First-principles data

When 2H-WSe2 (P63/mmc) with Nb on 12.5% of the W sites (2.0×10²¹ cm⁻³) (bulk layered crystal, periodic array of neutral dopants, at the undoped r2SCAN+rVV10 lattice, no spin-orbit coupling) is calculated with TASK on r2SCAN+rVV10 geometries (remark: not checked against measurements), the percentage contribution of niobium to the conduction band minimum (CBM) is 2.3 % and the CBM spin splitting (minority − majority) is 0.008 eV.